Within r2SCAN, Ti9In2Ga (P4/mmm) is found to have a d_NN(Ti–Ga) of 2.86 Å, a distance between nearest titanium atoms of 2.86 Å and a d_NN(Ti–In) of 2.95 Å.
LiAg5Br8 (I-4) was studied in r²SCAN+rVV10, where its d_NN(Li–Br) equals 2.59 Å and its d_NN(Ag–Br) equals 2.67 Å.
Zr2Pd2GaSb (I-42d) was studied in r2SCAN, where its d_NN(Zr–Pd) equals 2.65 Å, its d_NN(Pd–Ga) equals 2.70 Å and its d_NN(Pd–Sb) equals 2.73 Å.
CaLaBi (I4/mmm) was studied in r²SCAN+rVV10, where its d_NN(Ca–Bi) equals 3.33 Å and its d_NN(La–Bi) equals 3.34 Å.
Within r²SCAN+rVV10, C14H13BrN2O2S (P-1) is found to have a d_NN(H–N) of 1.03 Å, a d_NN(C–H) of 1.08 Å, a d_NN(C–N) of 1.28 Å, a distance between nearest carbon atoms of 1.38 Å, a d_NN(O–S) of 1.43 Å and a d_NN(C–Br) of 1.90 Å.
Heusler ScAu2In was studied in r2SCAN, where its d_NN(Au–In) equals 2.92 Å and its d_NN(Sc–Au) equals 2.92 Å.
Within r²SCAN+rVV10, MnGeON (P4/nmm) is found to have a d_NN(Mn–N) of 1.92 Å and a d_NN(Ge–O) of 2.08 Å.
Within r2SCAN, BaRhSn2 (Cmcm) is found to have a d_NN(Rh–Sn) of 2.74 Å and a d_NN(Ba–Rh) of 3.42 Å.
Fe3Ni12Ge (P4/mmm) was studied in r2SCAN, where its distance between nearest nickel atoms equals 2.47 Å, its d_NN(Fe–Ni) equals 2.48 Å and its d_NN(Ni–Ge) equals 2.49 Å.
Ca2Ni3Ge (R-3m) was studied in r2SCAN, where its d_NN(Ni–Ge) equals 2.51 Å and its d_NN(Ca–Ni) equals 2.92 Å.
NiSc2NpO8 (C2/m) was studied in r²SCAN+U, where its d_NN(Ni–O) equals 1.87 Å, its d_NN(Np–O) equals 1.89 Å and its d_NN(Sc–O) equals 2.02 Å.
NaLiCuF4 (Imma) was studied in r²SCAN+U, where its d_NN(Cu–F) equals 1.88 Å, its d_NN(Li–F) equals 1.92 Å and its d_NN(Na–F) equals 2.16 Å.
ScCoAsH (P4/nmm) was studied in r2SCAN, where its d_NN(Sc–H) equals 2.17 Å and its d_NN(Co–As) equals 2.30 Å.
TlPbSCl (P3m1) was studied in r²SCAN+rVV10, where its d_NN(Pb–S) equals 2.83 Å, its d_NN(Pb–Cl) equals 3.16 Å and its d_NN(Tl–Cl) equals 3.20 Å.
KPdF6 (R-3m) was studied in r2SCAN, where its d_NN(Pd–F) equals 1.88 Å and its d_NN(K–F) equals 2.79 Å.
Within r2SCAN, LiYbPd2Sn4 (Amm2) is found to have a d_NN(Pd–Sn) of 2.74 Å, a d_NN(Li–Pd) of 2.84 Å and a d_NN(Yb–Pd) of 2.98 Å.
Within r2SCAN, Rb2AlU3O12 (R-3m) is found to have a d_NN(Al–O) of 1.89 Å, a d_NN(U–O) of 1.94 Å and a d_NN(Rb–O) of 3.29 Å.
Within r2SCAN, Sc5RuIn4 (P4/mmm) is found to have a d_NN(Sc–Ru) of 2.76 Å and a d_NN(Sc–In) of 3.10 Å.
Mg4IrPd2 (R-3m) was studied in r2SCAN, where its d_NN(Mg–Pd) equals 2.64 Å and its d_NN(Mg–Ir) equals 2.67 Å.
Within r2SCAN, Hf2MnPd9 (P4/mmm) is found to have a d_NN(Hf–Pd) of 2.76 Å, a d_NN(Mn–Pd) of 2.79 Å and a distance between nearest palladium atoms of 2.79 Å.
Within r2SCAN, TiRhAu (Imm2) is found to have a d_NN(Ti–Rh) of 2.58 Å and a d_NN(Rh–Au) of 2.78 Å.
Within r2SCAN, Nb2V3Si4 (P21/c) is found to have a distance between nearest silicon atoms of 2.36 Å, a d_NN(V–Si) of 2.37 Å and a d_NN(Nb–Si) of 2.61 Å.
Within r2SCAN, Ag2ScF6 (Pnnm) is found to have a d_NN(Sc–F) of 2.01 Å and a d_NN(Ag–F) of 2.20 Å.
Within r2SCAN, Na2BeSiSe4 (I-4) is found to have a d_NN(Be–Se) of 2.24 Å, a d_NN(Si–Se) of 2.28 Å and a d_NN(Na–Se) of 2.87 Å.
Ba3EuIr2O9 (C2/c) was studied in r2SCAN, where its d_NN(Ir–O) equals 1.94 Å, its d_NN(Eu–O) equals 2.25 Å and its d_NN(Ba–O) equals 2.82 Å.
Within r2SCAN, LaMoON2 (P21/c) is found to have a d_NN(Mo–N) of 1.91 Å, a d_NN(Mo–O) of 2.14 Å and a d_NN(La–O) of 2.42 Å.
Sr2Ni5Zn12 (R-3m) was studied in r2SCAN, where its distance between nearest nickel atoms equals 2.47 Å, its d_NN(Ni–Zn) equals 2.48 Å and its d_NN(Sr–Ni) equals 3.12 Å.
Within r²SCAN+U, MgRhPuO6 (P-31c) is found to have a d_NN(Rh–O) of 2.01 Å, a d_NN(Pu–O) of 2.03 Å and a d_NN(Mg–O) of 2.11 Å.
Within r²SCAN+U, AlW2MoO8 (P2/c) is found to have a d_NN(Al–O) of 1.86 Å, a d_NN(W–O) of 1.86 Å and a d_NN(Mo–O) of 2.08 Å.
C7H10FO7PS (P-1) was studied in r²SCAN+rVV10, where its d_NN(H–O) equals 0.99 Å, its d_NN(C–H) equals 1.08 Å, its d_NN(C–F) equals 1.34 Å, its distance between nearest carbon atoms equals 1.38 Å, its d_NN(O–S) equals 1.46 Å and its d_NN(P–O) equals 1.50 Å.
RbHg2F8 (P-1) was studied in r2SCAN, where its d_NN(Hg–F) equals 1.97 Å and its d_NN(Rb–F) equals 2.89 Å.
Within r²SCAN+U, MnCr2SnO6 (R3) is found to have a d_NN(Cr–O) of 1.97 Å, a d_NN(Sn–O) of 2.03 Å and a d_NN(Mn–O) of 2.09 Å.